{"compound": "aqueous [Y(NH₂OH)(H₂O)₇]³⁺ ion", "system": "square antiprismatic, singlet, ligand bound by 1 O on N, protonated at amine N; ligand, in any protonation state: hydroxylamine", "method": "ωB97M-V/SMD//B3LYP-D4 with no outer waters", "Wiberg bond order from Y to the ligand's O on N": 0.50, "lowest Y–O(H2O) WBI": 0.28, "maximum Y–OH₂ Wiberg bond index": 0.32}